r2SCAN run on tetragonal Nb12HfO29 (I-4m2) (remark: the magnetic order is undecided) finished: total magnetic moment per atom = 0.02 Bohr magnetons per atom
r2SCAN+rVV10 run on triclinic NH4Zn4RhZr3F24 (P1) finished: rigidity modulus = 26 GPa, modulus of elasticity = 58 GPa
PBEsol run on orthorhombic PtIrTaTiSi2 (Pmm2) finished: bulk modulus = 201 GPa
Boltzmann equation in r2SCAN run on monoclinic HgCu2GeTeS3 (Cm) finished: coherence fraction κ_C/(κ_P + κ_C) at 300 K from r2SCAN BTE calculations = 7.33 %, lattice thermal conductivity anisotropy κ_max/κ_min at 300 K (r2SCAN) = 1.4, lattice thermal conductivity along the least conductive direction at 300 K (r2SCAN) = 1.04 W m-1 K-1, r2SCAN average phonon linewidth-to-frequency ratio at 300 K = 4.1 %, average lattice thermal conductivity at 300 K from the Boltzmann transport equation with r2SCAN = 1.31 W m-1 K-1